First-principles data

an unsupported (101) nanosheet comprising 8 cationic layers of orthorhombic Pca21-HfO2 (polar axis c, in-plane lattice relaxed, with areas as cut, with 1 × (OH⁻ added on the positive face and H⁺ added on the negative face) per 36 Å² cell) was studied in HSE06 on r2SCAN+rVV10 geometries (remark: not checked against measurements; sensitive to the arrangement of H), where its difference in vacuum energy level, positively poled face minus negatively poled face equals 0.08 eV.